Computed values

[LDA] Zn6SeSTe4 (C2) (remark: doubtful: it includes the strain energy of another functional's geometry): energy of mixing from Zn3SeTe2 and Zn3STe2 in the C222 structure = 0.285 meV/atom